Computed values

We ran r2SCAN+rVV10 with HSE06 band edges on a film of tetragonal BaSrTi<sub>2</sub>O<sub>6</sub>(110) [perovskite (100)] on tetragonal AlGaAs<sub>2</sub>(001) [zincblende (100)] and found that its valence offset (film less substrate) is -2.46 eV and its conduction offset (film less substrate) is -0.91 eV.
We ran r2SCAN+rVV10 with HSE06 band edges on a film of rhombohedral InSe(0001) on tetragonal BaSe<sub>3</sub>(101) and found that its valence offset (film less substrate) is -0.33 eV and its conduction offset (film less substrate) is -1.06 eV.
We ran r2SCAN+rVV10 with HSE06 band edges on a film of hexagonal Ca<sub>5</sub>P<sub>3</sub>O<sub>12</sub>F(11-20) on tetragonal SnO<sub>2</sub>(110) and found that its valence offset (film less substrate) is -0.36 eV and its conduction offset (film less substrate) is 4.33 eV.
When a film of cubic Gd<sub>2</sub>O<sub>3</sub>(110) on cubic BeSe(110) is calculated with r2SCAN+rVV10 with HSE06 band edges (remark: 4f levels left out), the valence offset (film less substrate) is -2.57 eV and the conduction offset (film less substrate) is -0.52 eV.